Computed values

When TeF4 (P212121) is calculated with r2SCAN+rVV10, the average Bader volume per Te atom is 15.2 Å^3 and the average Bader volume per F atom is 14.9 Å^3.

When TiV3 (P4/nmm) is calculated with r²SCAN, the magnetic moment is 0.00 μB/atom.

When FePtAu2 (P4mm) is calculated with r²SCAN, the Js is 0.66 T and the spin polarisation at the Fermi level is -46 %.

When NaLa2WO6 (P21/c) is calculated with r2SCAN+U, the ΔHf is -3.04 eV/atom.

We ran r2SCAN+rVV10 on ordered Mg0.2Hg0.8S (I-4m2) and found that its 11 component of the elastic stiffness tensor in Voigt notation is 87.0 GPa, its 12 component of the elastic stiffness tensor in Voigt notation is 42.5 GPa, its 13 component of the elastic stiffness tensor in Voigt notation is 56.3 GPa, its 33 component of the elastic stiffness tensor in Voigt notation is 69.5 GPa, its 44 component of the elastic stiffness tensor in Voigt notation is 21.7 GPa and its 66 component of the elastic stiffness tensor in Voigt notation is 8.0 GPa.

We ran r²SCAN on Ta2CrMn (Fm-3m) and found that its magnetic moment is 0.18 μB/atom.

When ScAm2TaO7 (Imma) is calculated with r²SCAN, the E above hull is 0.0 meV atom⁻¹, the cohesion energy is 6.74 eV/atom, the ρ is 9.41 g/cc and the spin-orbit-corrected formation energy per atom is -3.446 eV/atom.

When Hf2Ni6Ga (P-3m1) is calculated with r²SCAN, the average QTAIM charge of Hf is 1.69 e, the average QTAIM charge of Ni is -0.57 e and the average QTAIM charge of Ga is 0.02 e.

When La2MnNi3P4 (P-4m2) is calculated with r²SCAN, the ΔHf is -1.06 eV/atom.

We ran r²SCAN on ZnGaSn2 (R3m) and found that its color coordinate L* is 87, its CIELAB a* is 5, its CIE 1976 b* coordinate is -2 and its CIELAB chroma C* is 5.

When Cu3Ga2 (C2/m) is calculated with r²SCAN, the calculated band gap Eg is 0.00 eV.

We ran r2SCAN+U on MnIn(BO3)2 (P-1) and found that its critical temperature for antiferromagnetic order is 17 K, its mean-field estimate of the ordering temperature is 29 K, its TCW is 5.2 K, its spin wave (SW) bandwidth WSW is 5.8 meV, its maximum magnon propagation speed is 1.5 km s⁻¹ and its lowest magnon velocity is 0.39 km s⁻¹.

When Rb4Tl3AgBr8 (R-3m) is calculated with r2SCAN+rVV10, the dNN(Ag–Br) is 3.03 angstrom, the dNN(Tl–Br) is 3.28 angstrom and the dNN(Rb–Br) is 3.34 angstrom.

We ran r²SCAN on Sc5PtIn4 (P4/mmm) and found that its ρλ product along the least favorable axis is 19.4 ×10⁻¹⁶ Ω m² and its spin polarization of the current is 1 %.

We ran r2SCAN+U on LiCuPtO4 (Imma) and found that its density of states at the Fermi energy including spin-orbit interaction is 0.36 per eV per atom.

When Cu2RuO5 (C2/m) is calculated with r²SCAN, the E above hull is 110 meV atom⁻¹, the cohesion energy is 4.28 eV/atom and the ρ is 4.85 g/cc.